When Bi2PbAgRb4 in Pma2 is calculated with r²SCAN+rVV10, the D_calc is 5.46 g cm⁻³, the formation energy ΔEcp relative to the most competing phases is 49 meV per atom, the cohesive energy Ec is 2.21 eV atom⁻¹ and the total DOS at the Fermi energy is 0.11 per eV per atom.
We ran r2SCAN on ZnCaNCl in Cmcm and found that its D_calc is 3.13 g cm⁻³, its formation energy ΔEcp relative to the most competing phases is -2 meV per atom and its cohesive energy Ec is 3.78 eV atom⁻¹.
When Po2TeO6 in P-3m1 is calculated with r2SCAN, the D_calc is 8.94 g cm⁻³, the formation energy ΔEcp relative to the most competing phases is 202 meV per atom and the cohesive energy Ec is 3.51 eV atom⁻¹.
When CuSiB6 in Cmce is calculated with r2SCAN, the D_calc is 3.65 g cm⁻³, the formation energy ΔEcp relative to the most competing phases is 55 meV per atom and the cohesive energy Ec is 5.69 eV atom⁻¹.
We ran r2SCAN on PdSe2 in Pa-3 and found that its D_calc is 7.24 g cm⁻³, its formation energy ΔEcp relative to the most competing phases is 43 meV per atom, its cohesive energy Ec is 3.33 eV atom⁻¹ and its total DOS at the Fermi energy is 0.60 per eV per atom. In experiments on PdSe2 (distorted pyrite-type orthorhombic, Pbca), the density is 6.77 g/cm³.
We ran r2SCAN on TiRu2Sb in I4/mmm and found that its D_calc is 9.98 g cm⁻³, its formation energy ΔEcp relative to the most competing phases is 92 meV per atom, its cohesive energy Ec is 5.43 eV atom⁻¹ and its total DOS at the Fermi energy is 0.40 per eV per atom.
When RbTi2O2F5 in Pmmm is calculated with r2SCAN, the D_calc is 3.43 g cm⁻³ and the cohesive energy Ec is 5.44 eV atom⁻¹.
We ran r2SCAN on Nb4AgLaO12 in Pm and found that its D_calc is 5.51 g cm⁻³, its formation energy ΔEcp relative to the most competing phases is 24 meV per atom and its cohesive energy Ec is 6.53 eV atom⁻¹.
When ilmenite BiNaO3 in R-3 is calculated with r2SCAN, the D_calc is 6.49 g cm⁻³, the formation energy ΔEcp relative to the most competing phases is -20 meV per atom and the cohesive energy Ec is 3.65 eV atom⁻¹. When it is measured, the density is 6.5 g/cm³ (given as relative density).
We ran r²SCAN+rVV10 on NaInI4 in Pmn21 and found that its D_calc is 4.27 g cm⁻³, its formation energy ΔEcp relative to the most competing phases is 28 meV per atom and its cohesive energy Ec is 2.47 eV atom⁻¹.
When SnS in Ama2 is calculated with rev-vdW-DF2, the D_calc is 5.15 g cm⁻³ and the formation energy ΔEcp relative to the most competing phases is 14 meV per atom. In the lab, SnS (Pnma) shows a density of 5.08 g/cm³ (288 to 298 K).
When TaO2(ClO2) in Pm is calculated with r²SCAN+rVV10, the D_calc is 5.40 g cm⁻³, the formation energy ΔEcp relative to the most competing phases is 232 meV per atom and the cohesive energy Ec is 5.15 eV atom⁻¹.
When NaHoTi2O6 in Pmn21 is calculated with r2SCAN, the D_calc is 5.79 g cm⁻³ and the formation energy ΔEcp relative to the most competing phases is 28 meV per atom.
We ran r2SCAN on Ba4Sb2O in I4mm and found that its D_calc is 5.23 g cm⁻³, its formation energy ΔEcp relative to the most competing phases is -60 meV per atom and its cohesive energy Ec is 4.09 eV atom⁻¹.
We ran r2SCAN on Rh3Zr5N in P63/mcm and found that its D_calc is 8.42 g cm⁻³, its formation energy ΔEcp relative to the most competing phases is 64 meV per atom, its cohesive energy Ec is 6.50 eV atom⁻¹ and its total DOS at the Fermi energy is 0.69 per eV per atom.
We ran r2SCAN on Pb2InTl in P4/mmm and found that its D_calc is 10.22 g cm⁻³, its formation energy ΔEcp relative to the most competing phases is 20 meV per atom, its cohesive energy Ec is 2.52 eV atom⁻¹ and its total DOS at the Fermi energy is 0.44 per eV per atom.